Relaxed structures from a DFT study of SiH3N(CH3)2 adsorbed on Si-terminated IrSi(011) (axes b < a < c) precovered with 7.6 Si per nm²

They can include metastable forms and reference structures, such as a clean host or a free molecule. Learned potentials proposed many of the starting structures, and made any amorphous part.

A slab (C2H9Ir48NSi61), relaxed in rev-vdW-DF2 with the first 48 atoms held:
121
Lattice="13.176 0 0 -5.5698 11.9409 0 0 0 27.5" pbc="T T F"
Si 6.923 2.416 6
Si -0.296 2.818 6
Si 2.237 5.401 6
Si 8.194 5.803 6
Si -2.449 8.386 6
Si 3.507 8.788 6
Si 6.04 11.371 6
Si -1.179 11.774 6
Ir 0.398 0.6 6.788
Ir 4.62 2.107 6.788
Ir 8.888 3.585 6.788
Ir -0.066 5.092 6.788
Ir 4.201 6.571 6.788
Ir 8.423 8.078 6.788
Ir -0.485 9.556 6.788
Ir 3.737 11.063 6.788
Ir 6.696 0.194 7.05
Ir 10.963 1.672 7.05
Ir 2.009 3.179 7.05
Ir 6.277 4.657 7.05
Ir -2.677 6.164 7.05
Ir 1.59 7.643 7.05
Ir 5.812 9.15 7.05
Ir -3.096 10.628 7.05
Si 2.703 0.961 7.837
Si 8.66 1.364 7.837
Si 11.193 3.947 7.837
Si 3.973 4.349 7.837
Si 6.506 6.932 7.837
Si -0.713 7.334 7.837
Si 1.82 9.917 7.837
Si 7.777 10.319 7.837
Si 12.434 0.724 8.916
Si 5.215 1.126 8.916
Si 7.747 3.709 8.916
Si 0.528 4.111 8.916
Si 3.061 6.694 8.916
Si 9.018 7.096 8.916
Si -1.625 9.68 8.916
Si 4.331 10.082 8.916
Ir 10.131 0.415 9.704
Ir 1.222 1.894 9.704
Ir 5.444 3.401 9.704
Ir 9.712 4.879 9.704
Ir 0.758 6.386 9.704
Ir 5.025 7.864 9.704
Ir -3.929 9.371 9.704
Ir 0.339 10.849 9.704
Ir 7.531 1.517 9.949
Ir 6.65 10.468 9.918
Ir -1.379 2.981 10.023
Ir 2.848 4.505 9.955
Ir 7.105 5.955 10.018
Ir -1.838 7.489 9.954
Ir 2.417 8.95 10.032
Ir -2.277 11.931 10.028
Si 3.52 2.291 10.725
Si 9.512 2.643 10.718
Si -1.162 5.279 10.72
Si 4.829 5.618 10.732
Si 7.348 8.255 10.685
Si 0.136 8.613 10.731
Si 2.645 11.253 10.717
Si -4.57 11.59 10.773
Si 0.068 1.995 11.814
Si 6.023 2.488 11.832
Si 8.54 4.973 11.805
Si 1.337 5.479 11.832
Si 3.821 7.938 11.797
Si -3.354 8.467 11.838
Si -0.84 10.947 11.81
Si 5.173 11.427 11.821
Ir 5.844 9.146 12.383
Ir 6.743 0.221 12.526
Ir 2.062 3.224 12.538
Ir -2.638 6.199 12.525
Ir 10.959 1.694 12.828
Ir 8.308 2.728 12.823
Ir 3.621 5.724 12.834
Ir -1.07 8.703 12.831
Ir 3.215 10.153 12.849
Ir 4.085 1.212 12.873
Ir -0.604 4.205 12.864
Ir 6.273 4.684 12.887
Ir 7.878 7.181 12.852
Ir 1.582 7.673 12.904
Ir -3.108 10.652 12.897
Ir 7.441 11.7 12.933
Si 1.787 1.025 13.633
Si 10.261 3.987 13.582
Si 5.577 6.994 13.583
Si 0.897 9.96 13.597
Si 9.094 0.44 13.706
Si 4.401 3.437 13.738
Si -0.288 6.418 13.736
Si 8.142 9.404 13.732
Si 5.412 0.143 14.63
Si 0.721 3.147 14.632
Si 9.194 6.106 14.612
Si 4.642 9.149 14.57
Si 12.069 1.113 14.843
Si 7.495 3.972 14.83
Si 2.836 6.99 14.839
Si -1.879 9.932 14.831
Si 7.44 1.435 14.965
Si 2.739 4.44 14.977
Si -1.961 7.401 14.965
Si 6.57 10.477 15.072
H -4.036 11.01 16.523
H 8.86 8.428 16.74
H 6.437 7.872 16.918
H 0.473 0.437 17.003
N 7.137 10.472 17.016
C -4.831 11.33 17.214
Si 7.56 8.725 17.383
H 11.322 0.034 17.58
H 5.134 10.301 17.711
C 6.011 10.946 17.871
H -4.471 11.246 18.253
H 7.673 8.7 18.873
H 6.302 10.918 18.932

A slab (C2H9Ir48NSi61), relaxed in rev-vdW-DF2 with the first 48 atoms held:
121
Lattice="13.176 0 0 -5.5698 11.9409 0 0 0 27.5" pbc="T T F"
Si 6.923 2.416 6
Si -0.296 2.818 6
Si 2.237 5.401 6
Si 8.194 5.803 6
Si -2.449 8.386 6
Si 3.507 8.788 6
Si 6.04 11.371 6
Si -1.179 11.774 6
Ir 0.398 0.6 6.788
Ir 4.62 2.107 6.788
Ir 8.888 3.585 6.788
Ir -0.066 5.092 6.788
Ir 4.201 6.571 6.788
Ir 8.423 8.078 6.788
Ir -0.485 9.556 6.788
Ir 3.737 11.063 6.788
Ir 6.696 0.194 7.05
Ir 10.963 1.672 7.05
Ir 2.009 3.179 7.05
Ir 6.277 4.657 7.05
Ir -2.677 6.164 7.05
Ir 1.59 7.643 7.05
Ir 5.812 9.15 7.05
Ir -3.096 10.628 7.05
Si 2.703 0.961 7.837
Si 8.66 1.364 7.837
Si 11.193 3.947 7.837
Si 3.973 4.349 7.837
Si 6.506 6.932 7.837
Si -0.713 7.334 7.837
Si 1.82 9.917 7.837
Si 7.777 10.319 7.837
Si 12.434 0.724 8.916
Si 5.215 1.126 8.916
Si 7.747 3.709 8.916
Si 0.528 4.111 8.916
Si 3.061 6.694 8.916
Si 9.018 7.096 8.916
Si -1.625 9.68 8.916
Si 4.331 10.082 8.916
Ir 10.131 0.415 9.704
Ir 1.222 1.894 9.704
Ir 5.444 3.401 9.704
Ir 9.712 4.879 9.704
Ir 0.758 6.386 9.704
Ir 5.025 7.864 9.704
Ir -3.929 9.371 9.704
Ir 0.339 10.849 9.704
Ir -1.838 7.486 9.922
Ir 7.534 1.519 9.957
Ir -1.384 2.97 10.018
Ir 2.847 4.502 9.954
Ir 7.104 5.966 10.034
Ir 2.415 8.948 10.025
Ir 6.648 10.473 9.951
Ir -2.263 11.936 10.026
Si 3.522 2.295 10.724
Si 9.515 2.632 10.732
Si -1.142 5.269 10.685
Si 4.821 5.628 10.732
Si 7.329 8.268 10.721
Si 2.637 11.248 10.726
Si -4.547 11.597 10.721
Si 0.124 8.609 10.752
Si 0.053 1.989 11.806
Si 6.021 2.494 11.834
Si 8.506 4.952 11.798
Si 1.332 5.476 11.836
Si 3.854 7.963 11.81
Si -3.327 8.445 11.824
Si -0.819 10.956 11.811
Si 5.141 11.445 11.832
Ir -2.648 6.158 12.379
Ir 6.744 0.237 12.546
Ir 2.047 3.217 12.538
Ir 5.861 9.18 12.534
Ir 8.306 2.737 12.834
Ir 3.616 5.719 12.834
Ir -3.096 10.649 12.85
Ir 7.427 11.683 12.825
Ir 4.081 1.224 12.87
Ir 10.96 1.699 12.887
Ir -0.612 4.198 12.853
Ir 6.267 4.687 12.905
Ir 7.901 7.17 12.854
Ir 1.579 7.669 12.87
Ir -1.055 8.705 12.889
Ir 3.203 10.17 12.872
Si 1.77 1.001 13.587
Si 10.263 4.009 13.585
Si 5.583 6.976 13.604
Si 0.899 9.969 13.613
Si 9.088 0.452 13.739
Si 4.395 3.438 13.744
Si -0.345 6.429 13.724
Si 8.213 9.396 13.719
Si 5.399 0.158 14.634
Si 0.692 3.128 14.62
Si 9.334 6.156 14.568
Si 4.522 9.096 14.635
Si 12.183 0.988 14.829
Si 7.516 3.997 14.84
Si 2.782 6.954 14.822
Si -1.938 10.026 14.834
Si 7.425 1.446 14.982
Si 2.716 4.424 14.971
Si 6.55 10.39 14.966
Si -1.911 7.481 15.078
H 0.758 8.692 16.167
H -0.091 5.797 16.856
H -1.805 5.338 17.044
N -1.444 7.434 17.071
C -1.023 6.035 17.387
Si -0.078 8.617 17.394
H 9.715 7.049 17.605
H -3.014 8.782 17.559
C -2.671 7.778 17.845
H -0.681 9.909 17.8
H -0.875 5.922 18.472
H 0.687 8.015 18.526
H -2.465 7.745 18.926

A slab (C2H9Ir48NSi61), relaxed in rev-vdW-DF2 with the first 48 atoms held:
121
Lattice="13.176 0 0 -5.5698 11.9409 0 0 0 27.5" pbc="T T F"
Si 6.923 2.416 6
Si -0.296 2.818 6
Si 2.237 5.401 6
Si 8.194 5.803 6
Si -2.449 8.386 6
Si 3.507 8.788 6
Si 6.04 11.371 6
Si -1.179 11.774 6
Ir 0.398 0.6 6.788
Ir 4.62 2.107 6.788
Ir 8.888 3.585 6.788
Ir -0.066 5.092 6.788
Ir 4.201 6.571 6.788
Ir 8.423 8.078 6.788
Ir -0.485 9.556 6.788
Ir 3.737 11.063 6.788
Ir 6.696 0.194 7.05
Ir 10.963 1.672 7.05
Ir 2.009 3.179 7.05
Ir 6.277 4.657 7.05
Ir -2.677 6.164 7.05
Ir 1.59 7.643 7.05
Ir 5.812 9.15 7.05
Ir -3.096 10.628 7.05
Si 2.703 0.961 7.837
Si 8.66 1.364 7.837
Si 11.193 3.947 7.837
Si 3.973 4.349 7.837
Si 6.506 6.932 7.837
Si -0.713 7.334 7.837
Si 1.82 9.917 7.837
Si 7.777 10.319 7.837
Si 12.434 0.724 8.916
Si 5.215 1.126 8.916
Si 7.747 3.709 8.916
Si 0.528 4.111 8.916
Si 3.061 6.694 8.916
Si 9.018 7.096 8.916
Si -1.625 9.68 8.916
Si 4.331 10.082 8.916
Ir 10.131 0.415 9.704
Ir 1.222 1.894 9.704
Ir 5.444 3.401 9.704
Ir 9.712 4.879 9.704
Ir 0.758 6.386 9.704
Ir 5.025 7.864 9.704
Ir -3.929 9.371 9.704
Ir 0.339 10.849 9.704
Ir 7.535 1.514 9.92
Ir 11.786 2.977 10.026
Ir 2.845 4.502 9.95
Ir 7.11 5.966 10.024
Ir -1.838 7.49 9.957
Ir 2.419 8.941 10.018
Ir 6.651 10.472 9.955
Ir -2.269 11.936 10.034
Si 3.527 2.298 10.72
Si -1.167 5.278 10.726
Si 4.825 5.628 10.718
Si 7.326 8.264 10.726
Si 0.142 8.603 10.733
Si 2.662 11.24 10.684
Si -4.552 11.598 10.732
Si 9.494 2.637 10.761
Si 0.048 1.994 11.81
Si 6.051 2.472 11.821
Si 8.558 4.986 11.813
Si 1.337 5.475 11.832
Si 3.857 7.961 11.806
Si -3.351 8.465 11.834
Si -0.866 10.923 11.798
Si 5.136 11.451 11.837
Ir 6.727 0.189 12.378
Ir 2.059 3.209 12.531
Ir -2.626 6.211 12.544
Ir 5.852 9.189 12.538
Ir 6.274 4.68 12.832
Ir 3.623 5.714 12.823
Ir -1.066 8.71 12.835
Ir 7.419 11.691 12.834
Ir 4.099 1.199 12.853
Ir 10.953 1.7 12.882
Ir 8.322 2.74 12.907
Ir -0.6 4.2 12.871
Ir 7.886 7.194 12.873
Ir 1.588 7.671 12.886
Ir 3.191 10.169 12.851
Ir -3.106 10.659 12.906
Si 1.782 1.007 13.601
Si 10.275 4.005 13.627
Si 5.574 6.972 13.584
Si 0.892 9.98 13.584
Si 9.028 0.455 13.727
Si 4.409 3.427 13.71
Si -0.283 6.424 13.738
Si 8.198 9.408 13.745
Si 5.529 0.186 14.568
Si 0.725 3.133 14.632
Si 9.207 6.126 14.638
Si 4.497 9.101 14.619
Si 12.177 0.988 14.824
Si 7.397 4.067 14.833
Si 2.814 6.96 14.828
Si -1.857 9.97 14.841
Si 2.755 4.423 14.969
Si -1.947 7.42 14.978
Si 6.522 10.397 14.974
Si 7.451 1.515 15.072
H 10.049 1.767 16.555
H 3.392 11.554 16.764
H 9.147 3.276 16.918
N 7.999 1.485 17.042
C 9.286 2.224 17.207
H 1.682 11.439 17.263
C 8.191 0.05 17.416
H 5.402 1.565 17.628
H 6.677 3.684 17.85
Si 6.666 2.217 18.054
H 9.629 2.165 18.253
H 2.933 11.913 18.469
H 7.012 1.858 19.46

A slab (C2H9Ir48NSi61), relaxed in rev-vdW-DF2 with the first 48 atoms held:
121
Lattice="13.176 0 0 -5.5698 11.9409 0 0 0 27.5" pbc="T T F"
Si 6.923 2.416 6
Si -0.296 2.818 6
Si 2.237 5.401 6
Si 8.194 5.803 6
Si -2.449 8.386 6
Si 3.507 8.788 6
Si 6.04 11.371 6
Si -1.179 11.774 6
Ir 0.398 0.6 6.788
Ir 4.62 2.107 6.788
Ir 8.888 3.585 6.788
Ir -0.066 5.092 6.788
Ir 4.201 6.571 6.788
Ir 8.423 8.078 6.788
Ir -0.485 9.556 6.788
Ir 3.737 11.063 6.788
Ir 6.696 0.194 7.05
Ir 10.963 1.672 7.05
Ir 2.009 3.179 7.05
Ir 6.277 4.657 7.05
Ir -2.677 6.164 7.05
Ir 1.59 7.643 7.05
Ir 5.812 9.15 7.05
Ir -3.096 10.628 7.05
Si 2.703 0.961 7.837
Si 8.66 1.364 7.837
Si 11.193 3.947 7.837
Si 3.973 4.349 7.837
Si 6.506 6.932 7.837
Si -0.713 7.334 7.837
Si 1.82 9.917 7.837
Si 7.777 10.319 7.837
Si 12.434 0.724 8.916
Si 5.215 1.126 8.916
Si 7.747 3.709 8.916
Si 0.528 4.111 8.916
Si 3.061 6.694 8.916
Si 9.018 7.096 8.916
Si -1.625 9.68 8.916
Si 4.331 10.082 8.916
Ir 10.131 0.415 9.704
Ir 1.222 1.894 9.704
Ir 5.444 3.401 9.704
Ir 9.712 4.879 9.704
Ir 0.758 6.386 9.704
Ir 5.025 7.864 9.704
Ir -3.929 9.371 9.704
Ir 0.339 10.849 9.704
Ir 6.652 10.47 9.92
Ir 7.531 1.517 9.951
Ir -1.379 2.981 10.023
Ir 2.848 4.505 9.957
Ir 7.106 5.956 10.017
Ir -1.839 7.487 9.956
Ir 2.417 8.951 10.034
Ir -2.273 11.933 10.026
Si 3.519 2.293 10.727
Si 9.513 2.643 10.718
Si -1.164 5.279 10.727
Si 4.829 5.618 10.732
Si 7.348 8.255 10.685
Si 0.135 8.614 10.732
Si 2.644 11.253 10.72
Si -4.565 11.593 10.762
Si 0.068 2.001 11.813
Si 6.024 2.49 11.832
Si 8.544 4.976 11.806
Si 1.335 5.48 11.834
Si 3.821 7.938 11.798
Si -3.353 8.466 11.838
Si -0.835 10.95 11.81
Si 5.167 11.428 11.821
Ir 5.843 9.145 12.379
Ir 6.746 0.224 12.532
Ir 2.061 3.226 12.545
Ir -2.638 6.204 12.541
Ir 10.962 1.695 12.833
Ir 8.31 2.728 12.822
Ir 3.621 5.725 12.835
Ir -1.071 8.705 12.833
Ir 4.087 1.216 12.873
Ir -0.603 4.21 12.874
Ir 6.276 4.686 12.884
Ir 7.878 7.184 12.853
Ir 1.581 7.674 12.906
Ir 3.216 10.154 12.854
Ir -3.105 10.656 12.882
Ir 7.439 11.695 12.908
Si 1.785 1.02 13.626
Si 10.261 3.986 13.583
Si 5.579 6.995 13.583
Si 0.898 9.962 13.6
Si 9.096 0.442 13.711
Si 4.405 3.44 13.738
Si -0.291 6.425 13.746
Si 8.146 9.412 13.727
Si 5.413 0.15 14.633
Si 0.718 3.142 14.639
Si 9.183 6.118 14.621
Si 4.646 9.142 14.57
Si 12.083 1.08 14.836
Si 7.503 3.975 14.825
Si 2.831 6.986 14.84
Si -1.878 9.944 14.822
Si 7.444 1.439 14.972
Si 2.74 4.435 14.98
Si -1.966 7.413 14.977
Si 6.569 10.469 15.073
H -4.008 10.741 16.544
H 8.108 8.571 16.746
H 0.645 0.295 16.929
N 7.125 10.431 17.042
C -4.771 11.182 17.206
H 6.402 8.434 17.253
C 7.335 8.995 17.405
H 4.534 10.456 17.659
H 11.335 0.665 17.846
Si 5.789 11.141 18.064
H -4.419 11.117 18.248
H 7.654 8.914 18.456
H 6.161 10.802 19.47
